According to r²SCAN ΔSCF, niobium at the tin position (NbSn) in rutile tin(IV) oxide (charge +1, atom: Sn with 6 O at 2.04 to 2.12 Å, 3.2 Å from the defect) (remark: such values missed their lab check, which had only other elements) has a Sn 3d core-level shift relative to the perfect crystal of 0.50 eV, an initial-state contribution to the Sn 3d core-level shift relative to the perfect crystal of 0.55 eV and a final-state term of the Sn 3d CLS (referenced to the defect-free bulk) of -0.05 eV. At the LAK on r²SCAN geometries level, an In atom (bonded to 6 O; 3.55 Å from the defect) at interstitial H (charge -1; as a hydroxyl; nearest metals Zn at 2.6 Å, In at 2.6 Å, Zn at 3.0 Å, In at 3.0 Å and In at 3.2 Å) in a-InGaZnO (In:Ga:Zn = 5:1:3) (remark: such values missed their lab check, which had only other elements; a learned potential made the glass; it may ionize in a larger cell; metals trap two of the electrons, and in HSE06 such forms are almost never as stable as charge +1; includes a lasting rearrangement of the glass) shows a C_Q(¹¹⁵In) of -332 MHz.